Computed values

We ran transition-state theory on optB88-vdW//r2SCAN+rVV10 (no better than guessing on published processes) on the initial uptake of tetrakis(ethylmethylamido)hafnium after the inhibitor butanal (100 Pa; a layer with a one-molecule gap in each cell wherever it stays) on pristine Ru(0001) compared to a-SiO$_{2}$ with a surface OH density of 4.1 per nm² (precursor gas at 10 Pa) (remark: r2SCAN+rVV10 missed its lab check on sticking probabilities; first steps on ideal surfaces, not a film's selectivity; one patch of a glass that a learned potential made; the slab has a lower form; this approach missed its lab check on selectivity; uptake on Ru(0001) may be too high; uptake on SiO2 may be too high) and found that its log10 of the Ru(0001)/SiO$_{2}$ uptake rate ratio at 150 °C is -2.8, its log10 of the Ru(0001)/SiO$_{2}$ uptake rate ratio at 250 °C is -4.3 and its log10 of the Ru(0001)/SiO$_{2}$ uptake rate ratio at 350 °C is -5.3.